Simulation summary

polar orthorhombic (Pca21) HfO2 with Nb on 3.12% of the cation sites and N on 1.56% of the anion sites, at zero stress, one Hf31NbO63N SQS realization, spatially uniform switching, roles of polar and spacer layers exchanged / PBEsol (remark: the same calculation in r2SCAN+rVV10 missed its lab check; another path to the same state is lower; real films switch at far lower fields) / intrinsic coercive field from the path's steepest slope (forward) 15.8 MV/cm / intrinsic coercive field from the path's steepest slope (backward) 16.0 MV/cm
an interstitial O2 molecule in amorphous InGaZnO4 of low density (4.75 g/cm³), at a site beside a void where it rests at charge 0 as a triplet O2 molecule, with O bonded to no metal, and O bonded to no metal / HISS (remark: a learned potential made the glass; not checked against measurements, and a related check on crystals missed; one site in one model; includes a lasting rearrangement of the glass) / effective correlation energy U 0.88 eV
amorphous In-Ga-Zn oxide (In:Ga:Zn = 4:2:3), Zn atom (bonded to 4 O; 3.39 Å from the defect) at an O vacancy holding one H (charge -1; as H on metal; the missing O was bonded to 1 In, 1 Ga and 2 Zn; nearest metals Zn at 1.6 Å, In at 2.0 Å, In at 2.2 Å, Zn at 2.3 Å and Ga at 3.0 Å) / HSE06 on r2SCAN geometries (remark: such values missed their lab check; a learned potential made the glass; it may ionize in a larger cell; metals trap two of the electrons, and in HSE06 such forms are almost never as stable as charge +1; the sign means little, as η is near 1) / quadrupole coupling C_Q of ⁶⁷Zn -15.3 MHz
pair of neutral Ru and Os atoms in vacuum, lowest-energy spin-unrestricted solution found / scalar-relativistic MP2 (remark: unlike r2SCAN's) / net number of unpaired spins (1.6 Å apart) 0.00 / net number of unpaired spins (1.8 Å apart) 0.00 / net number of unpaired spins (2 Å apart) 0.00
uncovered W(100) substrate, one impact of a neutral 15 eV He atom, incident along the normal, on a line that passes 1.16 Å from W at the top and 1.63 Å from W at the top, slab at 0 K / r2SCAN molecular dynamics (remark: one trajectory, not a mean) / greatest depth of the He (below the host's highest atom, negative above it) 0.66 Å / closest approach of the projectile to any W atom 1.23 Å / greatest recoil energy of any of the slab's W atoms 2.12 eV
single Rh adatom at a B-type step on Rh(111) / transition-state theory on r2SCAN+rVV10 with PBEsol's prefactor (remark: this method missed its lab check on barriers; the slab's magnetism may be an artefact; the prefactor is assumed, and may be tenfold off) / rate per path of descending the step by exchange (25 °C) 2.2e+08 s⁻¹ / rate per path of descending the step by exchange (100 °C) 1.4e+09 s⁻¹ / rate per path of descending the step by exchange (250 °C) 1.2e+10 s⁻¹ / rate per path of descending the step by exchange (400 °C) 3.7e+10 s⁻¹
CHNH2(a) → CNH2(a) + H(a) on the Cu(111) facet / rev-vdW-DF2 / C-H distance in the transition state (breaking bond) 1.57 Å / magnitude of the transition state's imaginary frequency (rigid slab) 860 cm-1 / net Bader charge on the adsorbate in the transition state -0.34 e / zero-point correction to the forward barrier -0.17 eV
reactant complex of the gas-phase ligand exchange Ru(C2H5)Cp(CO)2 + AlH(CH3)2 → RuHCp(CO)2 + Al(C2H5)(CH3)2, in the singlet electronic state / ωB97X-D3(BJ) / Al-C distance (bond that the reaction forms) 3.03 Å / Al-C Mayer bond order (bond that the reaction forms) 0.06
CH3CH(CH3)NC(CH3)N(ads) → CH3CH(CH3)NCCH3(ads) + N(ads) on Al-terminated θ-phase CuAl2(001) / rev-vdW-DF2 / C-N distance in the transition state (breaking bond) 1.87 Å / magnitude of the transition state's imaginary frequency (rigid slab) 263 cm-1 / net Bader charge on the adsorbate in the transition state -3.01 e / zero-point correction to the forward barrier -0.08 eV
non-crystalline In–Ga–Zn oxide with [In]:[Ga]:[Zn] = 1:1:2, O atom (bonded to 1 In, 1 Ga and 1 Zn; 2.81 Å from the defect) at an O vacancy (charge 0; the missing O was bonded to 1 In, 1 Ga and 2 Zn; nearest metals Zn at 1.8 Å, Ga at 2.1 Å, In at 2.5 Å, Zn at 2.6 Å and Zn at 2.9 Å) / HSE06 on r2SCAN geometries (remark: such values missed their lab check; a learned potential made the glass) / quadrupole coupling C_Q of ¹⁷O 4.42 MHz
non-crystalline In–Ga–Zn oxide with [In]:[Ga]:[Zn] = 1:1:4, O atom (bonded to 2 Ga and 1 Zn at 1.85 to 1.94 Å), defect-free, melt-quenched sample 3 / r2SCAN with semicore states (remark: such values missed their lab check; a learned potential made the glass) / quadrupole coupling C_Q of ¹⁷O 5.50 MHz
Ga vacancy near the interface of Al2O3 on GaN(0001), GaN (000-1) N-face against Al2O3, interface 2, 1.6 Å into GaN, site bonded to 4 N / HSE06 (remark: one site in one model; the defect moves or rebonds away from this site; this method missed its lab check) / effective correlation energy U (charge +2) 0.84 eV / effective correlation energy U (charge +1) -0.72 eV / effective correlation energy U (charge 0) 0.20 eV
monoclinic zirconium(IV) oxide, N(i), most stable configuration of each charge state / r²SCAN (remark: not checked against measurements) / lowest principal value of the elastic dipole (positive if it expands the crystal) (charge +1, Fermi level at the valence band top) -1.1 eV / middle principal value of the elastic dipole (positive if it expands the crystal) (charge +1, Fermi level at the valence band top) 5.6 eV / highest principal value of the elastic dipole (positive if it expands the crystal) (charge +1, Fermi level at the valence band top) 9.7 eV
In+Ta co-substituted HfO2 with the tetragonal P42/nmc structure (cation-site fractions: 3.12% In, 3.12% Ta), zero external stress, random alloy modelled by one Hf30InTaO64 SQS / HSE06 on r2SCAN+rVV10 geometries (remark: not checked against measurements) / theoretical band gap (counting any defect levels) 5.66 eV
cubic yttrium sesquioxide, V(Y), charge +1, spin 1, on the Y site with 6 O at a mean 2.28 Å, about C1 symmetry, nucleus: Y with 6 O at 2.21 to 2.33 Å, 2.28 Å from the atom with the most spin / HSE06 (remark: the state is in doubt) / net spin on the atom (in its Voronoi cell) -0.009 electrons / net s spin on the atom (in its PAW sphere) -0.001 electrons / net p spin on the atom (in its PAW sphere) -0.006 electrons / net d spin on the atom (in its PAW sphere) -0.011 electrons / net f spin on the atom (in its PAW sphere) 0.001 electrons
the 180° domain wall on (010) in polar orthorhombic (Pca21) Hf0.857La0.071Ta0.071O2, with the tetragonal pattern reversed and the polar layers in register, which is locally Pbca, one random arrangement of 168 sites / HSE06 on r2SCAN+rVV10 geometries (remark: not checked against measurements) / wall energy -29 mJ/m² / mean barrier for the wall to move one step, held flat (with oxygen crossing the cation plane) 316 mJ/m²
OH-terminated amorphous SiO2 (4.1 OH nm⁻²), reaction O-H* + GaMe3 → O-GaMe2* + CH4 (first ligand exchange), simulation cell of area 1.45 nm² / transition-state theory on r2SCAN+rVV10 (remark: this method missed its lab check on barriers; one patch of a glass that a learned potential made) / log10 of the rate of crossing the barrier in s⁻¹ (from the gas at 1 Torr, per free site, 300 °C) 4.4 / log10 of the rate of crossing the barrier in s⁻¹ (from the gas at 1 Torr, per free site, 400 °C) 3.8 / log10 of the rate constant of crossing the barrier in s⁻¹ (from the adsorbed state, 100 °C) 9.2 / log10 of the rate constant of crossing the barrier in s⁻¹ (from the adsorbed state, 200 °C) 10.0 / log10 of the rate constant of crossing the barrier in s⁻¹ (from the adsorbed state, 300 °C) 10.4 / log10 of the rate constant of crossing the barrier in s⁻¹ (from the adsorbed state, 400 °C) 10.8
one Li atom on an ideal, vacancy-free GaS ML membrane (freestanding) / r2SCAN+rVV10 (remark: this method missed its lab check) / binding energy (at its deepest site, against the free atom, positive if bound) 1.19 eV / energy relative to the free atom (at the transition state for passing through) -0.03 eV / energy relative to bulk Li (at its deepest site) 0.43 eV / energy relative to bulk Li (at the transition state for passing through) 1.58 eV
SiH2I2 adsorbed on β-Si3N4(0001) carrying 6.0 F atoms and 6.0 NH groups per square nanometre, not dissociated, surface concentration 0.67E14 cm-2 / r2SCAN+rVV10 / net Bader charge on the adsorbate 0.05 e / vacuum level shift on adsorption 0.08 eV
amorphous HfO2 surface with an OH density of 6.7 nm⁻², reaction O-H* + SiMe2(tBu)(NMe2) → O-SiMe2(tBu)* + HNMe2 (SiMe2(tBu)(NMe2) = (tert-butyl)(dimethylamino)dimethylsilane), supercell area 1.19 nm², p_gas = 10 Pa / transition-state theory on ωB97M-V//r2SCAN+rVV10 (remark: r2SCAN+rVV10 missed its lab check on sticking probabilities; one patch of a glass that a learned potential made) / log10 of the net rate per site in s⁻¹, ignoring competing reactions (150 °C) -7.2 / log10 of the net rate per site in s⁻¹, ignoring competing reactions (250 °C) -6.6 / log10 of the net rate per site in s⁻¹, ignoring competing reactions (350 °C) -6.2 / log10 of the net rate per site in s⁻¹, ignoring competing reactions (450 °C) -5.9
the reaction SiH2Cl2* → SiH2Cl* + Cl* on Si-terminated ZrSi2(021) (axes c < a < b) / RPBE//rev-vdW-DF2 (remark: not checked against measurements) / reaction energy (each species adsorbed separately) -1.26 eV
AgPt5Si in P4/mmm / r²SCAN (remark: not checked against measurements) / squared Drude plasma energy (along a) 37.3 eV² / squared Drude plasma energy (along c) 34.6 eV²
clean (110)-oriented RuAl surface, surface Ru atom (bonded to 6 Al and 4 Ru, and to I of the adsorbate; 0.1 Å above the adsorbate-free surface's top heavy atom; one of 4 alike) beside intact adsorbed SiI4, 1.00 nm⁻² coverage / PBEsol ΔSCF on r2SCAN+rVV10 geometries (remark: its lab check passed, but had no case like this; its calibration, in a metal, may not carry over; at best metastable, as a reacted form is lower) / core-level Ru 3d5/2 binding energy (from the Fermi level, calibrated to one measured line) 278.67 eV
gas-phase reaction ZrCp2Me2 + HF → ZrCp2MeF + CH4 / transition-state theory on CCSD(T)//PBE0-D3(BJ) (remark: not checked against measurements; the reactants first form a complex; the barrier from the reactants' complex may be much higher) / log10 of the rate per molecule in s⁻¹ under 100 Pa of the co-reactant (200 °C) 2.4 / log10 of the rate per molecule in s⁻¹ under 100 Pa of the co-reactant (300 °C) 2.4 / log10 of the rate per molecule in s⁻¹ under 100 Pa of the co-reactant (400 °C) 2.4